At the DFT-PBEsol level, a neutral magnesium-on-antimony antisite defect (site 3 of 3) in La2 Mg1 Ni3 Sb4 (space group P-4m2) (30-atom cell, chemical potentials of the pure elements) shows a formation enthalpy of 2.09 eV.
According to DFT (LDA), Ag3 Al4 In1 La2 (space group P-4m2) has a density of states N(E) averaged over approximately EF ± 0.4 eV of 0.460 states/eV per atom.
At the r2SCANh level, As2 Ga1 K2 Li1 (space group Cmce) shows a computed max. energy gap near EF of 1.714 eV and a computed electronic gap between occupied and empty levels of 1.714 eV.
According to PET-OMat-S (machine-learned potential), Al2 As3 In1 (space group Cmc21) has a bulk modulus B0 of 60 GPa.
At the DFT-HSE06 level, a (010)-oriented surface of Au1 In1 Sr1 (space group Pnma) (4.7 Å thick) (remark: doubtful: it includes the strain energy of another functional's geometry) shows a surface energy σ of 0.70 J m-2.
At the SevenNet-0 (machine-learned potential) level, Fe2 Ge1 P1 Y1 (space group I4mm) (remark: without LO-TO splitting) shows a highest optical phonon frequency at Γ of 353 cm⁻¹.
At the DFT-r2SCAN level, a (100)-oriented surface of N5 Ti4 (space group I4/m) (6.6 Å thick) shows a density of states N(E) averaged over approximately EF ± 0.2 eV of 0.227 states/eV per atom.
According to r2SCAN+D3(BJ), the (0001) surface of Sn2Se3 (space group R-3c) (6.5 Å film) has a VBM depth below vacuum of 5.22 eV.
According to PET-OMat-S (machine-learned potential), Ca1 Mg2 S3 (space group Immm) has an isotropic shear modulus μ (Hill approximation) of 43.77 GPa, an aggregate Young's modulus Y (VRH) of 107.5 GPa, a νH of 0.228, a longitudinal sound velocity vl (polycrystalline) of 6.917 km/s, a polycrystalline transverse sound velocity of 4.108 km/s and a Debye temperature derived from elastic moduli of 501.2 K.
According to r2SCAN+SOC, a neutral gallium monovacancy in Cu1 Ga1 La1 (space group P31m) (27 atoms/cell) has a density of states N(E) averaged over approximately EF ± 0.4 eV of 0.621 states/eV per atom.
According to DFT-PBEsol, a neutral oxygen interstitial in ordered In0.4Ga0.4Al0.2N (space group Cm) (30-atom cell, chemical potentials of the pure elements) has a formation enthalpy of 0.57 eV.
At the DFT-PBEsol level, a (001)-oriented surface of ordered Sc0.6Ga0.4N (space group Immm) (7.7 Å thick) shows a vacuum work function of 3.11 eV.
At the DFT-HSE06 level, BaSrAgBi (space group F-43m) shows a computed VBM–CBM gap of 0.25 eV.
According to GW (G₀W₀@PBEsol), a substitutional silicon impurity at the germanium site in thortveitite-type indium germanate (space group C2/m) (10% Si substitution) has a computed max. energy gap near EF of 3.857 eV and a computed electronic gap between occupied and empty levels of 3.857 eV. Experiment gives undoped In2Ge2O7 (C2/m) a band gap of 4.43 eV.
At the DFT-PBEsol level, ordered PtSn0.75Ge0.25Se (space group P1) shows a formation energy of -0.59 eV per atom.
According to PBEsol+DMFT, a (100)-oriented surface of Al4 Fe1 Ge2 Sc2 (space group I4/mmm) (4.0 Å thick) has a computed VBM–CBM gap of 0.00 eV.
At the PET-OMAD-S (machine-learned potential) level, a neutral gallium monovacancy (site 1 of 4) in Ga9 In2 Mg1 (space group P4/mmm) (24-atom cell, chemical potentials of the pure elements) shows a formation enthalpy of 0.38 eV.
According to DFT-HSE06, a (100)-oriented surface of Cs1 Li2 Sb1 (space group Pmmn) (19.1 Å thick) has an average nearest-neighbour interatomic distance of 2.955 Å, a z_max − z_min of the slab's atomic positions of 17.43 Å and a separation of the closest pair of atoms of 2.618 Å.
According to LAK, a substitutional bismuth impurity at the iron site in Br4 Fe1 Li2 (space group Cmmm) (on 1 of 4 sublattice sites) has a net spin magnetisation per cell of 11 Bohr magnetons and a highest spin magnetic moment among all atomic sites of 3.395 Bohr magnetons.
According to DFT-r2SCAN, a neutral Ti-on-Sr antisite in Sr2TiRuO6 (space group Fm-3m) (40-atom cell) has a density of states N(E) averaged over approximately EF ± 0.4 eV of 0.205 states/eV per atom, a near-EF spin polarization of -91.24 %, a net spin magnetisation per cell of 6 Bohr magnetons and a highest spin magnetic moment among all atomic sites of 1.188 Bohr magnetons.
According to BEEF-vdW, a (001)-oriented surface of Co1 Pd1 Y4 (space group C2/c) (10.2 Å thick) has a computed VBM–CBM gap of 0.00 eV.
According to DFT-HSE06, a substitutional molybdenum impurity at the tantalum site in Ca2 La1 O6 Ta1 (space group R-3) (on 1 of 7 sublattice sites) has a computed max. energy gap near EF of 2.448 eV, a computed electronic gap between occupied and empty levels of 1.906 eV, a net spin magnetisation per cell of 1 Bohr magnetons and a highest spin magnetic moment among all atomic sites of 0.593 Bohr magnetons.
According to DFT-r2SCAN, a substitutional lithium impurity at the gold site in Au1 Ca1 Ga6 (space group P4/mmm) (on 1 of 4 sublattice sites) has a substitution energy of 0.61 eV.
At the DFT (LDA) level, As1 Li2 Se4 Tl1 (space group I-42m) shows a volume of 23.4 A^3/atom.
According to DFT-HSE06, a substitutional iodine impurity at the sulfur site (site 3 of 3) in Ca1 P1 S3 (space group P21/c) (on 1 of 24 sublattice sites) has a computed max. energy gap near EF of 1.502 eV, a computed electronic gap between occupied and empty levels of 1.226 eV, a net spin magnetisation per cell of 1 Bohr magnetons and a highest spin magnetic moment among all atomic sites of 0.238 Bohr magnetons.
At the r2SCAN+rVV10 level, the neutral carbon self-interstitial in C1 Cr1 N4 Ti4 (space group R3m) (40 atoms/cell) shows a density of states N(E) averaged over approximately EF ± 0.4 eV of 0.334 states/eV per atom, a near-EF spin polarization of -6.07 % and a highest spin magnetic moment among all atomic sites of 2.421 Bohr magnetons.
At the DFT-r2SCAN level, a substitutional sulfur impurity at the selenium site in a sheet of Cl1 Sb1 Se1 (on 1 of 10 sublattice sites) shows a computed max. energy gap near EF of 1.459 eV and a computed electronic gap between occupied and empty levels of 1.459 eV.
According to rev-vdW-DF2, a sheet of InSnTe (space group R-3m) (1 layer) has a computed VBM–CBM gap of 0.15 eV.
At the DFT-r2SCAN level, Bi substituting for Pd in PdSnF6 (space group P-31c) (25% Bi) shows a cell length a of 5.224 Å, a c lattice constant of 10.00 Å, a ⟨dNN⟩ (dopant site, 6-fold coordination) of 2.276 Å and a relative variation of the volume per atom of 6.267 %.
At the DFT-r2SCAN level, a substitutional barium impurity at the hafnium site (15-fold site) in Hf5 Si3 (space group P-31m) (on 1 of 30 sublattice sites) shows a cell length a of 7.891 Å, a c lattice constant of 5.537 Å, a ⟨dNN⟩ (dopant site, 15-fold coordination) of 3.333 Å and a relative variation of the volume per atom of 2.076 %.
According to DFT-r2SCAN, ZrPtNiPd3 (space group R3m) (remark: doubtful: the cell and its end members may not have kept one structure) has a ΔH_mix relative to ZrPtNi4 (F-43m) and ZrPtPd4 (F-43m) of 4.575 meV/atom.
At the TASK level, a (010)-oriented surface of ordered Cd0.8Hg0.2Se0.2Te0.8 (space group Imm2) (11.4 Å thick) shows a VBM depth below vacuum of 5.47 eV.